First-principles data

Q: What does GGA-PBEsol give for a (110) slab of tetragonal C₂HfZr (P4/mmm) (thickness t = 4.6 Å)?
A: The surface energy is 2.0 J/m2.

Q: What does MACE-MPA-0 (machine-learned potential) give for a (001) slab of tetragonal Au₂Mn (I4/mmm) (thickness t = 4.3 Å)?
A: The surface energy is 1.1 J/m2.

Task: estimate the GGA-PBEsol result for the (001) surface of Hg2P3Cl (C2/c) (11.2 Å film).
Answer: surface energy 0.6 J/m2

Task: estimate the GGA-PBE result for a (010) slab of monoclinic AlAsGa₂P₂ (Cm) (thickness t = 7.8 Å) (remark: doubtful: it includes the strain energy of another functional's geometry).
Answer: surface energy 0.7 J/m2

Task: estimate the GGA-PBE result for a (0001) slab of delta-Al₃Pd₂ (thickness t = 5.2 Å).
Answer: surface energy 1.3 J/m2

Q: What does GGA-PBE give for a (0001) slab of trigonal AlCo₂Si₂ (P3̄m1) (thickness t = 13.9 Å)?
A: The surface energy is 1.6 J/m2.

Q: What does GGA-PBEsol give for the (001) surface of Sc2Pt (Pnma) (8.3 Å film) (remark: doubtful: it includes the strain energy of another functional's geometry)?
A: The surface energy is 1.5 J/m2.

Task: estimate the PET-OMAD-S (machine-learned potential) result for a (010) slab of monoclinic HfS₄Zr (P2₁/m) (thickness t = 3.8 Å).
Answer: surface energy 0.5 J/m2

Q: What does GGA-PBE give for a (010) slab of monoclinic AlAs₂Ga₄InP₄ (Cm) (thickness t = 5.9 Å) (remark: doubtful: it includes the strain energy of another functional's geometry)?
A: The surface energy is 0.8 J/m2.

Q: What does r²SCAN give for the (010) surface of Cd5HgS6 (Cm) (12.6 Å film)?
A: The surface energy is 0.4 J/m2.

Q: What does GGA-PBE give for a (010) slab of monoclinic AlAs₂In₂P (Cm) (thickness t = 8.3 Å)?
A: The surface energy is 0.6 J/m2.

Q: What does RPBE give for a (112̄0) slab of trigonal CGeSi₂ (P3m1) (thickness t = 5.2 Å) (remark: doubtful: it includes the strain energy of another functional's geometry)?
A: The surface energy is 0.5 J/m2.